Calculated properties

When HCHO(a) → HCO(a) + H(a) on the Ru(0001) surface with a preadsorbed fluorine density of 11.8 atoms/nm² (slab cell with a surface area of 1.02 nm²) is calculated with optB88-vdW//rev-vdW-DF2 (remark: the same calculation in rev-vdW-DF2 missed its lab check on clean surfaces' barriers; the barrier may be far too high, as the path may not begin at the reactant's lowest pose), the activation barrier from the adsorbed reactant is 1.19 eV, the reverse activation barrier from the separately adsorbed products is 0.17 eV and the energy of the transition state less that on the clean surface, both relative to the gas is 1.10 eV.
We ran optB88-vdW//rev-vdW-DF2 on the H2O2* → OOH* + H* step on an Rh(111) slab with 2.5 Me-amd per nm² already adsorbed (1.57 nm² cell, Me-amd: N,N'-dimethylacetamidinate) (remark: the same calculation in rev-vdW-DF2 missed its lab check on clean surfaces' barriers; a reactant or product has no intact minimum) and found that its activation barrier from the adsorbed reactant is 0.52 eV.
When the reaction Ir(MeCp)(chd)* → Ir(cyclo[CH2CHCHCHCHCH])(MeCp)* + H* on Ir(111) precovered with 5.6 CO per nm² (1.61 nm² cell, chd: 1,3-cyclohexadiene) is calculated with rev-vdW-DF2 (remark: this method missed its lab check on clean surfaces' barriers; includes a transfer of charge that depends on the cell, and is probably overstated), the activation barrier from the adsorbed reactant is 0.07 eV.